Compound, Space group, System, Functional, Remark, ¹⁷O Fermi contact term [MHz], Electron–nuclear dipolar coupling constant T for ¹⁷O (A∥ = A_iso + 2T) [MHz], Electric quadrupole interaction constant eQV_zz/h of O-17 [MHz], ∫(ρ↑ − ρ↓) dV over the atom's Voronoi cell [electrons]
alpha-alumina, R-3c, "H_i–H_i pair, charge -1, spin 1/2, about C1 symmetry, nucleus: O with 4 Al at 1.86 to 1.98 Å and 1 H at 2.04 Å, 2.04 Å from the atom with the most spin", PBEsol on HSE06 geometries, this charge is never the stable one, -36.0, -9.21, 2.07, 0.053
baddeleyite-type hafnium oxide, -, "Mn_Hf, charge +1, spin 2, about C1 symmetry, nucleus: O with 1 Mn at 1.86 Å and 2 Hf at 2.08 Å, 1.86 Å from the atom with the most spin", DD-PBE0 on HSE06 geometries, the ground state is unsure, 0.61, 3.87, -4.86, -0.027
α-quartz silica, P3221, "F_O–F_i pair, charge -1, spin 1/2, about C1 symmetry, nucleus: O with 2 Si at 1.60 to 1.63 Å, 1.63 Å from the atom with the most spin", PBEsol on HSE06 geometries, this charge is never the stable one, -46.0, -4.34, -5.07, 0.029